Calculated properties

Task: estimate the PBEsol+D3(BJ) result for As₂Bi₂O₄Se₃ (space group Amm2, orthorhombic) (remark: doubtful: it includes the strain energy of another functional's geometry).
Answer: energy of mixing from Bi4Se3O4 and As4Se3O4 in the Amm2 structure 44.94 meV/atom

Task: estimate the r²SCAN+D3(BJ)-ATM result for a neutral Br vacancy (3-fold site) in Cs2ThBr5I (space group I4mm) (36-atom cell, from the pure elements).
Answer: formation energy 4.31 eV

Q: What does HSE06 give for the neutral V(Hf) defect (site 2 of 2) in Hf₃N₆Sc₂Y (space group C2/m, monoclinic) (36-atom cell, from the pure elements) (remark: doubtful: it includes the strain energy of another functional's geometry)?
A: The formation energy is 3.38 eV.

Task: estimate the HSE06 result for the Zr(Sr) defect in Cu₂O₂Sr (space group I4₁/amd, tetragonal) (1 in 6).
Answer: calculated widest gap near the Fermi level 1.002 eV and calculated gap between filled and empty levels 1.002 eV
Measurements on undoped Cu2O2Sr (tetragonal, I41/amd) find an optical gap of 3.3 eV (direct, approximate).